Computed values

formula & space group & system & method & remark & Q (V_Mo mechanism, equilibrium, Mo-rich, from the most stable site) [eV] & activation energy for Mo-vacancy-mediated diffusion at equilibrium under N-rich conditions, referenced to the most stable site [eV] \\
\hline
MoN & Pnma & dissolved Nb, rich limits set by the pure elements or spontaneous vacancies, ignoring other compounds & RPBE on r2SCAN geometries & the same calculation in r2SCAN missed its lab check; the perfect host can distort, which makes this less sure; this route is in doubt & 3.23 & 2.79 \\